{"compound": "OH-terminated amorphous HfO2 (6.7 OH nm⁻²)", "system": "reaction Si(nPr)Cl3 → Si(nPr)Cl2* + Cl* (Si(nPr)Cl3 = trichloro(propyl)silane), 1.19 nm² cell", "method": "optB88-vdW//r2SCAN+rVV10", "remark": "r2SCAN+rVV10 missed its lab check on barriers; a lower path may exist; one patch of a glass that a learned potential made; other bonds change too", "saddle-point energy relative to the isolated reactants [eV]": -0.52}
{"compound": "bare W(110)", "system": "reaction MoO2(acac)2 → MoO(acac)2* + O* (MoO2(acac)2 = bis(acetylacetonato)dioxomolybdenum) at a full inhibitor layer of aniline (bound by aniline → C6H6N* + ½ H2; 2.7 per nm²), 1.48 nm² cell", "method": "r2SCAN+rVV10", "remark": "not checked against measurements; a higher saddle may lie on the way; from a constrained structure, not a true saddle", "saddle-point energy relative to the isolated reactants [eV]": -2.85, "activation barrier relative to the adsorbed state [eV]": 0.26, "inhibitor-induced shift in transition-state energy (inhibited minus uninhibited surface, each at its best site) [eV]": 3.41}